Task: estimate the DFT-PBEsol result for the band of the Si-O stretch of O bonded to Hf and Si (mixed with the Hf-O stretch of O bonded to Hf and Si; one mode per cell) at the reacting site after the step O-HfCl3* + H2O2 → O-HfCl2(OOH)* + HCl (earlier: HfCl4 binds at O-H and loses Cl as HCl) on α-cristobalite SiO2(101) with 4.9 single silanols per nm² (1.6 nm² cell) (remark: such values missed their lab check in r2SCAN+rVV10; the product may have lower forms).
Answer: harmonic vibrational wavenumber ν̃ 1002 cm-1